Computed values

Calculations on the elementary step Ir(CH<sub>2</sub>CHCH<sub>2</sub>)<sub>3</sub>* → Ir(CH<sub>2</sub>CHCH<sub>2</sub>)<sub>2</sub>(CH<sub>2</sub>CCH<sub>2</sub>)* + H* on O-covered Ir(111) with 5.0 preadsorbed O atoms per nm² (1.61 nm² cell) with harmonic transition-state theory on optB88-vdW//rev-vdW-DF2 (remark: the same calculation in rev-vdW-DF2 missed its lab check on clean surfaces' barriers; may be too fast, as any rise to the separated fragments isn't counted) yield a log10 k<sub>fwd</sub> (s⁻¹) at 200 °C of 9.3, a log10 k<sub>fwd</sub> (s⁻¹) at 300 °C of 10.1 and a log10 k<sub>fwd</sub> (s⁻¹) at 400 °C of 10.6.
Calculations on the reaction Mo(PhEt)2* → Mo(cyclo[C(CHCH3)CHCHCHCHCH])(PhEt)* + H* on Mo(321) precovered with 7.8 H per nm² (1.67 nm² cell, PhEt: ethylbenzene) with harmonic transition-state theory on optB88-vdW//rev-vdW-DF2 (remark: the same calculation in rev-vdW-DF2 missed its lab check on clean surfaces' barriers; an adsorbate's ring lies on the surface, and has nearly left its metal; may be too fast, as any rise to the separated fragments isn't counted) yield a log10 k<sub>fwd</sub> (s⁻¹) at 200 °C of 6.9, a log10 k<sub>fwd</sub> (s⁻¹) at 300 °C of 7.9 and a log10 k<sub>fwd</sub> (s⁻¹) at 400 °C of 8.6.
With harmonic transition-state theory on RPBE//rev-vdW-DF2, we obtain for CH<sub>3</sub>C(CH)NC(CH<sub>2</sub>)NC(CH<sub>2</sub>)CH<sub>2</sub>* dissociating to CH<sub>3</sub>C(C)NC(CH<sub>2</sub>)NC(CH<sub>2</sub>)CH<sub>2</sub>* + H* on Al/Cu-terminated η2-CuAl(001) (b < c < a) a log10 k<sub>fwd</sub> (s⁻¹) at 200 °C of -4.3, a log10 k<sub>fwd</sub> (s⁻¹) at 300 °C of -1.3, a log10 k<sub>fwd</sub> (s⁻¹) at 400 °C of 0.8 and a log10 of the backward rate constant in site⁻¹ s⁻¹ at 300 °C and unit coverages of 3.1.
With harmonic transition-state theory on rev-vdW-DF2, we obtain for reaction of adsorbed Ni(tmeda)(C<sub>2</sub>H<sub>5</sub>)Cl with adsorbed H to give adsorbed Ni(tmeda)Cl and adsorbed C<sub>2</sub>H<sub>6</sub> on Ni(111) (tmeda: tetramethylethylenediamine) (remark: this method missed its lab check on barriers; the barrier may be far too high, as the path may not begin at the reactant's lowest pose; only an estimate, as no saddle converged; further bonds break past the saddle) a log10 of the forward rate constant in s⁻¹ at 200 °C, per site at unit coverages of 7.3, a log10 of the forward rate constant in s⁻¹ at 300 °C, per site at unit coverages of 8.4, a log10 of the forward rate constant in s⁻¹ at 400 °C, per site at unit coverages of 9.2 and a log10 of the backward rate constant in site⁻¹ s⁻¹ at 300 °C and unit coverages of 0.5.
Calculations on the elementary step SiF<sub>2</sub>(CH<sub>3</sub>)<sub>2</sub>* + * → SiF(CH<sub>3</sub>)<sub>2</sub>* + F* on Pt(111) with harmonic transition-state theory on r²SCAN+rVV10//rev-vdW-DF2 (remark: the same calculation in rev-vdW-DF2 missed its lab check on barriers) yield a log10 k<sub>fwd</sub> (s⁻¹) at 200 °C of -0.2, a log10 k<sub>fwd</sub> (s⁻¹) at 300 °C of 2.0, a log10 k<sub>fwd</sub> (s⁻¹) at 400 °C of 3.5, a log10 of the backward rate constant in site⁻¹ s⁻¹ at 300 °C and unit coverages of 11.2 and a log10 γ at 300 °C, γ = reaction probability per gas-surface collision of -9.2.
Calculations on the elementary step RhF<sub>6</sub>* → RhF<sub>5</sub>* + F* on H-covered Rh(111) with 9.9 preadsorbed H atoms per nm² (1.01 nm² cell) with harmonic transition-state theory on r²SCAN+rVV10//rev-vdW-DF2 (remark: the same calculation in rev-vdW-DF2 missed its lab check on clean surfaces' barriers; the energy of spin polarization is rev-vdW-DF2's; the slab's lower magnetic state isn't used; may be too fast, as any rise to the separated fragments isn't counted) yield a log10 k<sub>fwd</sub> (s⁻¹) at 200 °C of 6.5, a log10 k<sub>fwd</sub> (s⁻¹) at 300 °C of 7.6 and a log10 k<sub>fwd</sub> (s⁻¹) at 400 °C of 8.5.
Calculations on the reaction Co(tmeda)Cl2* → CoCl2* + tmeda* on Co/Si-terminated CoSi2(110) (tmeda: tetramethylethylenediamine) with harmonic transition-state theory on r²SCAN+rVV10//rev-vdW-DF2 (remark: the same calculation in rev-vdW-DF2 missed its lab check on barriers; the path may rise further; only an estimate, as no saddle converged) yield a log10 k<sub>fwd</sub> (s⁻¹) at 200 °C of 10.5, a log10 k<sub>fwd</sub> (s⁻¹) at 300 °C of 11.1, a log10 k<sub>fwd</sub> (s⁻¹) at 400 °C of 11.5, a log10 of the backward rate constant in site⁻¹ s⁻¹ at 300 °C and unit coverages of 8.0 and a log10 γ at 300 °C, γ = reaction probability per gas-surface collision of 0.0.
Calculations on the reaction Si2H6* → SiH3SiH2* + H* on Si-terminated tetragonal MoSi2(112) precovered with 9.7 CO per nm² (1.24 nm² cell) with harmonic transition-state theory on RPBE//rev-vdW-DF2 (remark: the surface itself rearranges; the layer has a lower arrangement that the search missed; the layer rearranges into a higher form than its reference, and a lower one may exist; may include a further rebuilding of the surface; a lower path may have been missed; the reactant is unbound in this method, so this means little) yield a log10 k<sub>fwd</sub> (s⁻¹) at 200 °C of -15.7, a log10 k<sub>fwd</sub> (s⁻¹) at 300 °C of -10.9 and a log10 k<sub>fwd</sub> (s⁻¹) at 400 °C of -7.5.
With harmonic transition-state theory on rev-vdW-DF2, we obtain for the dissociation of adsorbed CH<sub>3</sub>C(CH<sub>2</sub>)NH into adsorbed CH<sub>2</sub>C(CH<sub>2</sub>)NH and H on the Hf/N-terminated HfN(100) surface (remark: this method missed its lab check on barriers) a log10 k<sub>fwd</sub> (s⁻¹) at 200 °C of 1.1, a log10 k<sub>fwd</sub> (s⁻¹) at 300 °C of 3.0, a log10 k<sub>fwd</sub> (s⁻¹) at 400 °C of 4.4 and a log10 of the backward rate constant in site⁻¹ s⁻¹ at 300 °C and unit coverages of 2.0.
Calculations on the reaction Ru(C2H5)Cp(CO)2* → Ru(C2H5)Cp(CO)* + CO* on Ru(0001) precovered with 7.5 NH per nm² (1.59 nm² cell) with harmonic transition-state theory on rev-vdW-DF2 (remark: this method missed its lab check on clean surfaces' barriers; the layer has a lower arrangement that the search missed; may be too fast, as any rise to the separated fragments isn't counted) yield a log10 k<sub>fwd</sub> (s⁻¹) at 200 °C of 11.7, a log10 k<sub>fwd</sub> (s⁻¹) at 300 °C of 11.9, a log10 k<sub>fwd</sub> (s⁻¹) at 400 °C of 12.0 and a log10(s<sub>r</sub>) at 300 °C, with s<sub>r</sub> the reactive sticking coefficient without blocking by the layer of 0.0.
With harmonic transition-state theory on optB88-vdW//rev-vdW-DF2, we obtain for the reaction Al(CH2CHCH2)(N(CH3)2)2* → Al(N(CH3)2)2* + CH2CHCH2* on Al-terminated Ni2Al3(10-11) (remark: the same calculation in rev-vdW-DF2 missed its lab check on barriers; the barrier may be too low, as DFT didn't follow the whole path; the barrier may be far too high, as the path may not begin at the reactant's lowest pose) a log10 k<sub>fwd</sub> (s⁻¹) at 200 °C of 6.9, a log10 k<sub>fwd</sub> (s⁻¹) at 300 °C of 8.2, a log10 k<sub>fwd</sub> (s⁻¹) at 400 °C of 9.0, a log10 of the backward rate constant in site⁻¹ s⁻¹ at 300 °C and unit coverages of 4.3 and a log10 γ at 300 °C, γ = reaction probability per gas-surface collision of 0.0.
With harmonic transition-state theory on rev-vdW-DF2, we obtain for the reaction AlClI2* → AlI2* + Cl* on Al/Co-terminated CoAl(110) precovered with 6.6 Cl per nm² (0.91 nm² cell) (remark: this method missed its lab check on clean surfaces' barriers; the layer rearranges into a higher form than its reference, and a lower one may exist; the program warned about an electronic state; no saddle was found on the path; may be too fast, as any rise to the separated fragments isn't counted) a log10 k<sub>fwd</sub> (s⁻¹) at 200 °C of 6.5, a log10 k<sub>fwd</sub> (s⁻¹) at 300 °C of 7.8 and a log10 k<sub>fwd</sub> (s⁻¹) at 400 °C of 8.7.
With harmonic transition-state theory on rev-vdW-DF2, we obtain for Al(CH<sub>3</sub>)<sub>2</sub>Cl(ad) → Al(CH<sub>3</sub>)<sub>2</sub>(ad) + Cl(ad) on Al/Ni-terminated NiAl(110) precovered with 22.4 × 10¹⁴ Ni atoms/cm² (0.94 nm² cell) (remark: this method missed its lab check on clean surfaces' barriers; the surface itself rearranges; the program warned about an electronic state; the layer rearranges into a higher form than its reference, and a lower one may exist) a log10 k<sub>fwd</sub> (s⁻¹) at 200 °C of 8.9, a log10 k<sub>fwd</sub> (s⁻¹) at 300 °C of 9.7 and a log10 k<sub>fwd</sub> (s⁻¹) at 400 °C of 10.2.
With harmonic transition-state theory on r²SCAN+rVV10//rev-vdW-DF2, we obtain for the Langmuir–Hinshelwood step TiCl<sub>4</sub>* + H* → TiCl<sub>3</sub>* + HCl* on H-precovered (17.1 H per nm²), Al-terminated Al<sub>3</sub>Ti(110) (1.4 nm² cell) (remark: the same calculation in rev-vdW-DF2 missed its lab check on clean surfaces' barriers; an adsorbed state may be short-lived; the barrier may be far too high, as the path may not begin at the reactant's lowest pose; the surface itself rearranges; the layer rearranges into a higher form than its reference, and a lower one may exist; the search may have missed a lower arrangement of the layer; may be too fast, as any rise to the separated fragments isn't counted) a log10 of the forward rate constant in s⁻¹ at 200 °C, per site at unit coverages of -14.5, a log10 of the forward rate constant in s⁻¹ at 300 °C, per site at unit coverages of -9.7 and a log10 of the forward rate constant in s⁻¹ at 400 °C, per site at unit coverages of -6.3.
With harmonic transition-state theory on rev-vdW-DF2, we obtain for the AlBr<sub>2</sub>–I bond-breaking step AlBr<sub>2</sub>I* → AlBr<sub>2</sub>* + I* on Al-terminated D023-ZrAl<sub>3</sub>(110) (remark: this method missed its lab check on barriers; the saddle is mainly another motion than the bond's breaking) a log10 k<sub>fwd</sub> (s⁻¹) at 200 °C of 11.9, a log10 k<sub>fwd</sub> (s⁻¹) at 300 °C of 11.9, a log10 k<sub>fwd</sub> (s⁻¹) at 400 °C of 12.0, a log10 of the backward rate constant in site⁻¹ s⁻¹ at 300 °C and unit coverages of 10.3 and a log10 γ at 300 °C, γ = reaction probability per gas-surface collision of 0.0.
Calculations on the reaction Rh(C2H4)2* → Rh(C2H4)* + C2H4* on Al/Rh-terminated RhAl(110) precovered with 5.9 AlCl per nm² (1.01 nm² cell) with harmonic transition-state theory on optB88-vdW//rev-vdW-DF2 (remark: the same calculation in rev-vdW-DF2 missed its lab check on clean surfaces' barriers; the barrier may be too high, as the path starts above the reactants' lowest state; the layer rearranges into a higher form than its reference, and a lower one may exist; the barrier may be too low, as DFT didn't follow the whole path) yield a log10 k<sub>fwd</sub> (s⁻¹) at 200 °C of -14.2, a log10 k<sub>fwd</sub> (s⁻¹) at 300 °C of -9.4 and a log10 k<sub>fwd</sub> (s⁻¹) at 400 °C of -6.0.